First-principles data

Formula	Symmetry	Theory	Magnetization M [μB/atom]
double perovskite Cs2NaScBr6	-	r²SCAN+rVV10	0.00
Hf7Se	Fm-3m, No. 225	r2SCAN	0.00
Bi2O2(TeO3)	Aem2, No. 39	HSEsol	0.00
Sr24Nb15O60(AsO4)	R3m, No. 160	r2SCAN	0.00
NaTl7Ti8W8O40F8	Cm, No. 8	r²SCANh	0.00
Sr3Al2O6	I4/mmm, No. 139	r2SCAN	0.00
SrLaTa2O3N3	P1	r²SCAN+rVV10	0.00
MAX-phase Sc2GaC	-	r2SCAN	0.00
Ca3AlN	Pm-3m, No. 221	r2SCAN	0.00
BaAu2SiSe4	I222, No. 23	r²SCAN+rVV10	0.00
ScSbS3	P21/m, No. 11	HSE06	0.00
ScIn2	Cmmm	r²SCAN+rVV10	0.00
Ca3Pd2	R-3	BEEF-vdW	0.00
CuSn4S8	F-43m, No. 216	r2SCAN	0.00
Be3As2	Ia-3, No. 206	r²SCAN+rVV10	0.00
Li2SiOS2	Cmc21	r2SCAN	0.00
GeMoO2	Cmce, No. 64	vdW-DF-cx	0.00
α-AgGaO2	-	r²SCANh	0.00
Co24Pt5	I-43m, No. 217	r2SCAN	1.61
AgMnBr4	P21/c, No. 14	r²SCAN+rVV10	0.00
Cs2CdSnO4	I-4, No. 82	r²SCAN+rVV10	0.00
Pb3Te2Br2	C2/m, No. 12	r²SCAN+rVV10	0.00
RhPt7	Fm-3m, No. 225	r2SCAN	0.41
MoRe2Se4	P1, No. 1	r²SCAN+rVV10	0.00
LuMn6Sn6	P6/mmm, No. 191	r2SCAN	0.00
Ga4SnSb2Te	I-4, No. 82	HSE06+D3	0.00
Sb2Te2S	R-3m, No. 166	vdW-DF3-opt2	0.00
AgSb7Te16F48	P1, No. 1	r²SCAN+rVV10	0.00
Bi8HgGe7Se20	P3m1, No. 156	r²SCAN+rVV10	0.00
Ag16Zn8SnSi7O32	P1, No. 1	r²SCANh	0.00
BaAl5	P6/mmm	r2SCAN	0.00
Mn5Si4O14	P-1, No. 2	r²SCAN+U	0.00